Simulation summary

When CuHgTeI (space group No. 51) is calculated with DFT (r2SCAN), the modulus of elasticity in shear is 11 GPa and the tensile modulus is 30 GPa. We ran DFT (r2SCAN) on a (111)-oriented surface of Nb$_{13}$In$_3$ (space group No. 202) and found that its E$_{surf}$ is 2.06 J/m^2. When Hg$_3$CdTe$_4$ (space group No. 215) is calculated with Boltzmann equation in r2SCAN (remark: without scattering by electrons), the ratio of maximum to minimum directional lattice thermal conductivity at 300 K from the Boltzmann transport equation with the r2SCAN functional is 1.00, the lattice contribution to the thermal conductivity along the least conducting axis at 300 K, calculated by solving the BTE with the r²SCAN functional is 0.76 W/(m·K) and the lattice thermal conductivity (κ$_{xx}$ + κ$_{yy}$ + κ$_{zz}$)/3 at 300 K (r2SCAN, BTE) is 0.76 W/(m·K). When a (110)-oriented surface of MgZn$_2$Se$_3$ (space group No. 36) is calculated with r2SCAN+rVV10, the E$_{surf}$ is 0.52 J/m^2. When ScRuB$_4$ (space group No. 65) is calculated with DFT (r2SCAN), the net magnetization is 0.00 Bohr magnetons per atom. We ran r2SCAN+rVV10 on a (001)-oriented surface of Sc$_2$SnTe$_4$ (space group No. 12) and found that its E$_{surf}$ is 0.39 J/m^2. We ran hybrid DFT (HSE06) on NiTi$_2$O$_5$ (space group No. 63) (remark: with a line 76% as strong at 607 cm⁻¹) and found that its HSE06 Raman shift of the most intense line is 185 cm-1. We ran r2SCANh on Na3AgSn2O6 (space group C2/m) and found that its heat of formation is -1.67 eV/atom. We ran DFT (r2SCAN) on Mg$_2$ZnSe$_2$S (space group No. 36) and found that its heat of formation is -1.30 eV/atom. When 1T-TiSe$_2$ is calculated with r2SCAN, for the best-conducting or the mean polarisation (remark: above a zero of ε1 at 0.44 eV that is too damped to count), the energy of the first plasmon for the polarisation of highest conductivity or averaged over polarisations is 7.05 eV. When a (114)-oriented surface of AgCu$_2$AsTe$_4$ (space group No. 82) is calculated with r2SCAN+rVV10, the E$_{surf}$ is 0.40 J/m^2. When orthorhombic Cd$_2$SnO$_4$ is calculated with AMSET without the carriers' screening of phonons (r2SCAN's bands fitted to HSE06's, with spin-orbit coupling), the electron mobility at 900 K (AMSET) is 28 cm²/Vs, the AMSET power factor at 900 K and optimal electron doping is 2.8 μW/(cm K²), the thermoelectric power from AMSET for 10¹⁹ electrons/cm³ at 900 K is -232 μV/K, the peak n-type ZT at 900 K with an assumed lattice thermal conductivity is 0.20, the AMSET electron mobility along the second-best axis at 900 K is 28 cm²/Vs and the electron POP scattering rate at 900 K (undoped crystal) is 274.6 per ps.